First-principles data

According to DFT (r2SCAN), orthorhombic YPtIn2 [Cmcm] has a net magnetic moment of 0.00 μB per atom.

According to DFT (r2SCAN), orthorhombic Ag2RuOsO6 [Imma] has a net magnetic moment of 0.01 μB per atom.

According to DFT (r2SCAN), CaIrPb [Pnma] has a net magnetic moment of 0.00 μB per atom.

According to r²SCAN+rVV10, rhombohedral Li2MnSe2 [R-3m] has a net magnetic moment of 0.00 μB per atom.